Computed values

Formula & Symmetry & System & Method & Result \\
\hline
Mo$_2$C & P-31m, No. 162 & - & TM & density of states within about 0.2 eV of the Fermi level 0.662 states/eV per atom \\
InZn4Al2 & C2/m & - & optPBE-vdW & density of states within about 0.2 eV of the Fermi level 0.330 states/eV per atom \\
SrRh$_2$B$_2$N & I4/mmm, No. 139 & pressurized to 2.5 GPa & GGA-PBEsol & density of states within about 0.2 eV of the Fermi level 0.258 states/eV per atom \\
Mo$_2$Ga$_2$C & P6$_3$/mmc, No. 194 & - & BEEF-vdW & density of states within about 0.2 eV of the Fermi level 0.435 states/eV per atom \\
Pd2Ni & I4/mmm & +3% uniaxial strain along [001], other dimensions held & vdW-DF-C09 & density of states within about 0.2 eV of the Fermi level 1.619 states/eV per atom; mean Fermi velocity 2.648 10⁵ m/s; spin polarisation near the Fermi level -73.97 %; largest spin moment on one atom 0.878 μB \\
NbZn2Al & P4/mmm & - & HISS+SOC & density of states within about 0.2 eV of the Fermi level 0.173 states/eV per atom; mean Fermi velocity 8.876 10⁵ m/s \\
Ti3Te2 & I4/mmm & - & HSE06+D3(BJ) & density of states within about 0.2 eV of the Fermi level 0.469 states/eV per atom \\
TiZn3Ga3 & R-3m & - & r2SCAN+SOC & density of states within about 0.2 eV of the Fermi level 0.293 states/eV per atom \\
Ti$_2$ZnN & P6$_3$/mmc, No. 194 & under biaxial strain of +2% in the (0001) plane, other dimensions fixed & GGA-PBEsol & density of states within about 0.2 eV of the Fermi level 0.483 states/eV per atom; energy relative to the unstrained cell 11.85 meV/atom; mean in-plane stress, positive in tension 7.332 GPa \\
Sc$_2$AuAl$_3$ & Pmm2, No. 25 & - & r2SCAN+SOC & density of states within about 0.2 eV of the Fermi level 0.528 states/eV per atom \\
MnP-type PdSi & - & -2% equibiaxial strain in (001) & HSE & density of states within about 0.2 eV of the Fermi level 0.223 states/eV per atom; energy relative to the unstrained cell 8.640 meV/atom; mean in-plane stress, positive in tension -4.686 GPa \\
ZrMn2As2 & I4/mmm & - & HSE & density of states within about 0.2 eV of the Fermi level 0.451 states/eV per atom; spin polarisation near the Fermi level -35.42 %; largest spin moment on one atom 3.927 μB \\
TaSiC$_2$ & Pmn2$_1$, No. 31 & - & LDA & density of states within about 0.2 eV of the Fermi level 0.387 states/eV per atom \\
V$_2$Mn & I4/mmm, No. 139 & - & optB88-vdW & density of states within about 0.2 eV of the Fermi level 0.509 states/eV per atom; mean Fermi velocity 5.098 10⁵ m/s \\
B$_3$N$_2$As & P3m1, No. 156 & pressurized to 6 GPa & GGA-PBEsol & density of states within about 0.2 eV of the Fermi level 0.106 states/eV per atom; Drude plasma energy (mean over directions) 4.824 eV; Drude plasma energy (in the basal plane) 5.205 eV; Drude plasma energy (along c) 3.956 eV; resistivity times mean free path, ρλ (mean over directions) 17.73 10⁻¹⁶ Ω m²; resistivity times mean free path, ρλ (in the basal plane) 15.81 10⁻¹⁶ Ω m² \\
In$_2$BiSe & R-3m, No. 166 & in the unit cell of In$_2$BiTe & GGA-PBEsol & density of states within about 0.2 eV of the Fermi level 0.468 states/eV per atom; mean Fermi velocity 7.927 10⁵ m/s \\